Computed values

formula  space group  theory  shear modulus [GPa]  Young's modulus [GPa]
Fe$_{2}$Ru$_{3}$Ga  P$\bar{3}$m1  DFT (r2SCAN)  113  292